First-principles data

* TaHf2S2Se4 (Cm): r2SCAN+D3(BJ) mean distance from the Hf site to its 6 nearest neighbours 2.617 Å